r2SCAN predicts that the (101̄) facet of Ruddlesden–Popper La₄Co₃O₁₀ (P2₁/c, #14) (outermost layer O (out of LaO₂), subsurface La₀.₅O₀.₅ (out of LaO₂), La₀.₅O₁.₅ (out of LaO₂), Co, LaO (out of LaO₂), O, Co, O, LaO₂, Co, LaO₂, LaO₂, Co, LaO₂ and O) has a work function of 3.9 eV.

r2SCAN predicts that a neutral missing Os atom (v_Os) in Dy1 Os2 Si2 (I4/mmm, #139) (in the osmium-rich limit) has an unrelaxed defect formation energy of 2.06 eV and a net magnetic moment change without the 4f contribution of 0.0 Bohr magnetons.